Calculated properties

gas-phase protolysis W((CH3)3CN)2(N(CH3)2)2 + N2H4 → W((CH3)3CN)2(N(CH3)2)(NH2NH) + HN(CH3)2
functional: PW6B95-D3(BJ)//ωB97X-D3(BJ)
remark: the same calculation in ωB97M-V missed its lab check on activation energies
activation enthalpy at 298 K (from separated reactants, singlet path): 36.9 kJ/mol

Ta(CH2)(CH3)2Cl2 + HBr abstraction channel of the gas-phase Br + Ta(CH3)3Cl2 reaction
functional: PW6B95-D3(BJ)//ωB97X-D3(BJ)
remark: the same calculation in ωB97M-V missed its lab check on activation energies; the saddle lies below the separated products
activation enthalpy at 298 K (from separated reactants, doublet path): 31.0 kJ/mol

the gas-phase protolysis AlH(CH3)2 + CH3SH → Al(CH3S)(CH3)2 + H2
functional: ωB97M-V//ωB97X-D3(BJ)
remark: this method missed its lab check on activation energies
activation enthalpy at 298 K (from separated reactants, singlet path): -4.1 kJ/mol

gas-phase oxidative addition Ir(hfac)(CO)2 + N2H4 → Ir(hfac)(NH2)2(CO)2, hfac: hexafluoroacetylacetonate
functional: r2SCAN-D4//ωB97X-D3(BJ)
remark: the same calculation in ωB97M-V missed its lab check on activation energies; spin-contaminated
activation enthalpy at 298 K (from separated reactants, singlet path): 135.9 kJ/mol

gas-phase formation of SiCl2(NH2)2 and HCl from SiCl3NH2 and NH3 by protonolysis
functional: ωB97M-V//ωB97X-D3(BJ)
remark: this method missed its lab check on activation energies
activation enthalpy at 298 K (from separated reactants, singlet path): 31.0 kJ/mol

gas-phase oxidative addition Ru(chd)(CO)2 + HF → RuH(chd)F(CO)2, chd: 1,3-cyclohexadiene
functional: r2SCAN-D4//ωB97X-D3(BJ)
remark: the same calculation in ωB97M-V missed its lab check on activation energies
activation enthalpy at 298 K (from separated reactants, singlet path): 67.3 kJ/mol

gas-phase abstraction Co(EtCp)2 + CH3 → Co(cyclo[C(CHCH3)CHCHCHCH])(EtCp) + CH4
functional: ωB97M-V//ωB97X-D3(BJ)
remark: this method missed its lab check on activation energies
activation enthalpy at 298 K (from separated reactants, triplet path): 31.8 kJ/mol

gas-phase oxidative addition of CH4 to the acetylacetonate complex Rh(C2H4)2(acac), yielding RhH(C2H4)2(acac)(CH3), acac: acetylacetonate
functional: ωB97M-V//ωB97X-D3(BJ)
remark: this method missed its lab check on activation energies
activation enthalpy at 298 K (from separated reactants, singlet path): 156.6 kJ/mol

gas-phase HF activation by PtCl2(CO) through oxidative addition to yield PtHCl2F(CO)
functional: PW6B95-D3(BJ)//ωB97X-D3(BJ)
remark: the same calculation in ωB97M-V missed its lab check on activation energies
activation enthalpy at 298 K (from separated reactants, singlet path): 114.8 kJ/mol

WO2Cl2(g) + CH3CH(CH3)OH(g) → WO2(CH3CH(CH3)O)Cl(g) + HCl(g)
functional: PW6B95-D3(BJ)//ωB97X-D3(BJ)
remark: the same calculation in ωB97M-V missed its lab check on activation energies
activation enthalpy at 298 K (from separated reactants, singlet path): 12.7 kJ/mol

gas-phase abstraction Pt(MeCp)(CH3)3 + CF3 → Pt(cyclo[C(CH2)CHCHCHCH])(CH3)3 + CHF3
functional: PBE0-D3(BJ)//ωB97X-D3(BJ)
remark: the same calculation in ωB97M-V missed its lab check on activation energies
activation enthalpy at 298 K (from separated reactants, doublet path): 15.6 kJ/mol

gas-phase protolysis RuCp2 + CH3CH2OH → Ru(CH3CH2O)Cp + CpH
functional: PBE0-D3(BJ)//ωB97X-D3(BJ)
remark: the same calculation in ωB97M-V missed its lab check on activation energies; the saddle lies below the separated products
activation enthalpy at 298 K (from separated reactants, singlet path): 190.5 kJ/mol

gas-phase H2S activation by RhCl(CO)2 through oxidative addition to yield RhH(SH)Cl(CO)2
functional: PW6B95-D3(BJ)//ωB97X-D3(BJ)
remark: the same calculation in ωB97M-V missed its lab check on activation energies
activation enthalpy at 298 K (from separated reactants, singlet path): -28.9 kJ/mol

vapor-phase ligand metathesis of NbHCl4 with SiH4 giving NbH2Cl3 and SiH3Cl
functional: CCSD(T)//ωB97X-D3(BJ)
remark: not checked against measurements; its basis overbinds saddles with such heavy atoms, so the barrier is probably too low
activation enthalpy at 298 K (from separated reactants, singlet path): 81.2 kJ/mol

gas-phase protolysis TiCpCl3 + HI → TiCl3I + CpH
functional: PW6B95-D3(BJ)//ωB97X-D3(BJ)
remark: the same calculation in ωB97M-V missed its lab check on activation energies
activation enthalpy at 298 K (from separated reactants, singlet path): 137.6 kJ/mol

vapor-phase conversion of Co(CH2CHCH2)(CO)3 to Co(N(CH3)2)(CO)3 by protonolysis with HN(CH3)2 (byproduct CH3CHCH2)
functional: ωB97M-V//ωB97X-D3(BJ)
remark: this method missed its lab check on activation energies
activation enthalpy at 298 K (from separated reactants, triplet path): 125.6 kJ/mol